Calculated properties

[r2SCAN] Ba₂LaTaO₆ in Fm-3m, no. 225: E_f = -3.35 eV atom⁻¹